Computed values

Crystal; Case; Theory; Remark; Result
gas-phase ligand exchange between WOCl4 and AlI3 to form WOCl3I and AlClI2; -; PW6B95-D3(BJ) on a saddle from the learned potential OrbMol-v2; "not checked against measurements; DFT didn't confirm this saddle"; relative electronic energy ΔE of the singlet TS (separated reactants as zero) -22.0 kJ/mol
CH3 on the Al/Ni-terminated (110) surface of NiAl at an initial CO coverage of 8.5 nm⁻²; supercell area of 0.94 nm²; rev-vdW-DF2; -; "shortest C–Al bond length between adsorbate and surface 2.03 Å; longest C-H bond length in the adsorbate 1.10 Å"
the reaction CF3C(O)CC(CF3)O* → CF2C(O)CC(CF3)O* + F* on Al-terminated θ-CuAl2(001); -; harmonic transition-state theory on RPBE//rev-vdW-DF2; -; "log10 k_fwd (s⁻¹) at 200 °C 11.1; log10 k_fwd (s⁻¹) at 300 °C 11.3; log10 k_fwd (s⁻¹) at 400 °C 11.4; 300 °C reverse rate constant per site at unit coverages, log10(k/s⁻¹) -2.4"
gaseous GaH2(NMe2); name: (dimethylamido)dihydridogallium; B2GP-PLYP-D3(BJ)//ωB97X-D3(BJ); "not checked against measurements; the ion is at best metastable"; "EA_ad -0.10 eV; anion VDE 0.65 eV"
second transition state in the aqueous cleavage of the Si-N bond of SiF3-NHSiH3 (a cluster model of silicon nitride) by HF with H3PO4; "3 further explicit waters, etchant at 1 mol/L, its parts already together, associative path; at this point: H transfer"; ωB97M-V/SMD//B3LYP-D4; -; "Wiberg bond index of the Si–N bond to the leaving group 0.63; IAO net charge q(Si) of the central atom 2.04 e; leaving-nitrogen IAO charge -1.08 e"
breaking of the Si-O bond in a cluster model of SiO2, Si(OH)3-OSiH3, on reaction with HCl in the aqueous phase; 3 additional explicit water molecules, 1 M preassociated etchant, direct pathway without an adduct, not the lowest pathway found; LC-ωPBE-D3(BJ)/SMD//B3LYP-D4; this method missed its lab check; Δ‡G at 25 °C (greatest increase from the reactants or any preceding local minimum) 93.8 kJ/mol
(O2)_i in a-InZnO (In:Zn = 1:1); at a void-edge site hosting molecular O2 (S = 1) at q = 0, neither O coordinated to a metal, E_F = E_C, O2 gas reference; r2SCAN meta-GGA; "a learned potential made the glass; not checked against measurements, and a related check on crystals missed; without dispersion; one site in one model"; "defect formation energy, q = 0 2.00 eV; defect formation energy, q = -1 0.27 eV"
CuAu-I ordered In0.5Ga0.5As; interstitial Al (Al_i) diffusion, an ordered alloy, path: the lowest for long-range travel within one plane, charge +3; r2SCAN meta-GGA; not checked against measurements; "E_m(ΔV/V_0 = -1.5%, hydrostatic strain) 1.146 eV; E_m(ΔV/V_0 = +1.5%, hydrostatic strain) 1.228 eV; diffusion barrier at -2% equibiaxial strain in the (001) plane 1.095 eV; diffusion barrier at +2% equibiaxial strain in the (001) plane 1.241 eV; diffusion barrier for the most favourable orientation under uniaxial loading along [100] of the tetragonal unit cell, strain -1% 1.164 eV; diffusion barrier for the most favourable orientation under uniaxial loading along [100] of the tetragonal unit cell, strain +1% 1.200 eV"